First-principles data

Formula & Space group & System & Method & Remark & Result \\
\hline
CdLa2Rh2 & P4/mbm & - & RPBE & - & density of states within about 0.2 eV of the Fermi level 0.753 states/eV per atom \\
NbSSe & - & 2D form, +0.5% biaxial strain in its plane & PBE & - & density of states within about 0.2 eV of the Fermi level 0.945 states/eV per atom; energy relative to the unstrained cell 0.586 meV/atom; mean in-plane stress, positive in tension 0.639 N/m \\
AgCu2Pb & F-43m & - & r2SCAN & - & density of states within about 0.2 eV of the Fermi level 0.230 states/eV per atom; mean Fermi velocity 11.10 10⁵ m/s \\
silver indium ditelluride & R3m & - & vdW-DF-cx & - & density of states within about 0.2 eV of the Fermi level 0.186 states/eV per atom; mean Fermi velocity 3.521 10⁵ m/s \\
Ge3C & P3m1 & - & LDA & - & density of states within about 0.2 eV of the Fermi level 0.151 states/eV per atom \\
tetragonal barium iron arsenide & I4/mmm & -1.2% biaxial strain in the (001) plane & r2SCAN & - & density of states within about 0.2 eV of the Fermi level 0.673 states/eV per atom \\
CaH3Pd & Pm-3m & on the lattice of CaNiH3 & PBE & doubtful & density of states within about 0.2 eV of the Fermi level 0.128 states/eV per atom \\
C15b Laves phase Cu4MgSn & - & +1.5% uniaxial strain along [110], other dimensions held & BLYP & doubtful & density of states within about 0.2 eV of the Fermi level 0.146 states/eV per atom \\
LiCuPbN2 & P-4m2 & at 8 GPa & LAK & doubtful & density of states within about 0.2 eV of the Fermi level 0.085 states/eV per atom \\
B2CoFe & P2_1/m & +2.4% biaxial strain in the (010) plane, other dimensions held & PBEsol & doubtful: the average over energy may be far from the value at the Fermi level itself, and can even change the other way & density of states within about 0.2 eV of the Fermi level 0.507 states/eV per atom \\
Sr2ZrRuO6 & C2/m & - & PBE & - & density of states within about 0.2 eV of the Fermi level 0.259 states/eV per atom; spin polarisation near the Fermi level -98.15 %; largest spin moment on one atom 1.402 μB \\
B2CuLiSi2 & P-3m1 & - & LDA (VWN) & - & density of states within about 0.2 eV of the Fermi level 0.163 states/eV per atom \\
AlMn2W & Fm-3m & - & PBEsol & - & density of states within about 0.2 eV of the Fermi level 0.770 states/eV per atom; mean Fermi velocity 2.366 10⁵ m/s; spin polarisation near the Fermi level -66.62 %; largest spin moment on one atom 0.579 μB \\
TaW4 & C2/m & +2.4% biaxial strain in the (001) plane, other dimensions held & PBE & - & density of states within about 0.2 eV of the Fermi level 0.386 states/eV per atom; energy relative to the unstrained cell 35.66 meV/atom; mean in-plane stress, positive in tension 13.71 GPa \\
N5Nb2Ti3 & Immm & - & PBE & - & density of states within about 0.2 eV of the Fermi level 0.458 states/eV per atom \\
CdI2-type rhodium ditelluride & - & +2.4% biaxial strain in the (0001) plane, other dimensions held & PBE & - & density of states within about 0.2 eV of the Fermi level 0.563 states/eV per atom; mean Fermi velocity 6.011 10⁵ m/s; energy relative to the unstrained cell 13.05 meV/atom; mean in-plane stress, positive in tension 2.968 GPa \\
Co3Ir2Ru & P3m1 & - & PBE & - & density of states within about 0.2 eV of the Fermi level 1.069 states/eV per atom; spin polarisation near the Fermi level -9.95 %; largest spin moment on one atom 1.728 μB \\
AlBi3In2 & P3m1 & - & PBEsol & - & density of states within about 0.2 eV of the Fermi level 0.069 states/eV per atom; shear modulus (Hill average) 15.97 GPa; Young's modulus (Hill average) 42.00 GPa; elastic constant C11 61.76 GPa; elastic constant C12 28.08 GPa; elastic constant C13 23.60 GPa \\
CHf2N3Nb2 & Pm & +1.5% biaxial strain in the (001) plane, other dimensions held & SCAN & - & density of states within about 0.2 eV of the Fermi level 0.250 states/eV per atom \\
CuO2Zn & P4/mmm & - & r2SCAN & - & density of states within about 0.2 eV of the Fermi level 0.377 states/eV per atom; mean Fermi velocity 4.550 10⁵ m/s \\
MoN2Zr & P-3m1 & +1% biaxial strain in the (0001) plane & PBEsol & doubtful & density of states within about 0.2 eV of the Fermi level 0.348 states/eV per atom \\
Cr2CuGaSe6 & R3 & +1% uniaxial strain along [0001], other dimensions held & PBE & - & density of states within about 0.2 eV of the Fermi level 0.338 states/eV per atom; spin polarisation near the Fermi level 53.71 %; largest spin moment on one atom 2.763 μB \\
HgN2Si & P3m1 & -2.4% biaxial strain in the (11-20) plane & PBE & doubtful & density of states within about 0.2 eV of the Fermi level 0.057 states/eV per atom; energy relative to the unstrained cell 12.32 meV/atom \\
elemental gallium & I-43d & -1% biaxial strain in the (111) plane & LAK & - & density of states within about 0.2 eV of the Fermi level 0.361 states/eV per atom \\
PtSi2Ti & Pmn2_1 & -1% biaxial strain in the (100) plane & PBE & - & density of states within about 0.2 eV of the Fermi level 0.451 states/eV per atom; energy relative to the unstrained cell 1.833 meV/atom; mean in-plane stress, positive in tension -1.938 GPa \\
CCrN2Ta2 & P-6m2 & - & PBEsol & - & density of states within about 0.2 eV of the Fermi level 0.459 states/eV per atom; Drude plasma energy (mean over directions) 2.268 eV; Drude plasma energy (in the basal plane) 2.671 eV; resistivity times mean free path, ρλ (mean over directions) 23.51 10⁻¹⁶ Ω m²; resistivity times mean free path, ρλ (in the basal plane) 17.65 10⁻¹⁶ Ω m² \\
CNTaW & Pmm2 & on the lattice of TaNbCN & PBE & - & density of states within about 0.2 eV of the Fermi level 0.134 states/eV per atom \\
WC & P-6m2 & on the lattice of NbC & WC & - & density of states within about 0.2 eV of the Fermi level 0.177 states/eV per atom; mean Fermi velocity 4.651 10⁵ m/s \\
Al3Ru3Ti2 & P-4m2 & +1.6% biaxial strain in the (100) plane, other dimensions held & PBE & - & density of states within about 0.2 eV of the Fermi level 0.516 states/eV per atom; energy relative to the unstrained cell 7.409 meV/atom; mean in-plane stress, positive in tension 5.262 GPa \\
α-O4Sr2V & - & +1.5% biaxial strain in the (110) plane, other dimensions held & vdW-DF-cx & - & density of states within about 0.2 eV of the Fermi level 0.330 states/eV per atom; spin polarisation near the Fermi level 83.74 %; largest spin moment on one atom 0.758 μB \\
CuIn2Ni3 & P-6m2 & at 3 GPa & PBEsol & - & density of states within about 0.2 eV of the Fermi level 0.512 states/eV per atom \\
Cs3YbF6 & Fm-3m & - & PBE & doubtful & density of states within about 0.2 eV of the Fermi level 1.262 states/eV per atom \\